Calculated properties

## boron nitride (#216), $\mathrm{C_{N}}$ defect, charge 0, spin 1/2, about C3v symmetry, nucleus: B with 4 N at 1.56 Å, 3.88 Å from the atom with the most spin, mean of 3 alike
DD-PBE0 on HSE06 geometries results
a$_{iso}$(¹¹B): 0.69 MHz
axial part b of the boron-11 hyperfine tensor (where A∥ = a + 2b): 0.90 MHz
C$_Q$(¹¹B): -0.08 MHz
∫(ρ↑ − ρ↓) dV over the atom's Voronoi cell: 0.004 electrons